r2SCAN meta-GGA predicts that SrLaAl4 (space group F-43m) has an interband ε2 (0.5 eV) of 78, an interband ε2 (0.75 eV) of 63, an interband ε2 (1 eV) of 35, an interband ε2 (1.25 eV) of 32, an interband ε2 (1.5 eV) of 29 and an interband ε2 (2 eV) of 23.
r2SCAN meta-GGA predicts that Sc3AsS2 (space group P-3m1) has an interband ε2 (0.5 eV) of 23, an interband ε2 (0.75 eV) of 6.0, an interband ε2 (1 eV) of 2.9, an interband ε2 (1.25 eV) of 1.9, an interband ε2 (1.5 eV) of 1.8 and an interband ε2 (2 eV) of 3.5.
r2SCAN meta-GGA gives FeNiAl2 (space group Fm-3m) an interband ε2 (0.5 eV) of 49, an interband ε2 (0.75 eV) of 41, an interband ε2 (1 eV) of 35, an interband ε2 (1.25 eV) of 30, an interband ε2 (1.5 eV) of 30 and an interband ε2 (2 eV) of 17.
r2SCAN meta-GGA predicts that MgPd4Bi (space group C2/m) has an interband ε2 (0.5 eV) of 81, an interband ε2 (0.75 eV) of 42, an interband ε2 (1 eV) of 31, an interband ε2 (1.25 eV) of 23, an interband ε2 (1.5 eV) of 20 and an interband ε2 (2 eV) of 15.
r2SCAN meta-GGA predicts that CaAu3Ge (space group I4mm) has an interband ε2 (3 eV) of 6.8 and an interband ε2 (5 eV) of 5.8.
r2SCAN meta-GGA predicts that HfZn2Ga (space group P4/mmm) has an interband ε2 (3 eV) of 20 and an interband ε2 (5 eV) of 11.
r2SCAN meta-GGA predicts that Au4InGaBi2 (space group P2/m) has an interband ε2 (3 eV) of 10 and an interband ε2 (5 eV) of 3.9.
r2SCAN meta-GGA gives MgNiIrSn (space group I-4m2) an interband ε2 (3 eV) of 11 and an interband ε2 (5 eV) of 9.5.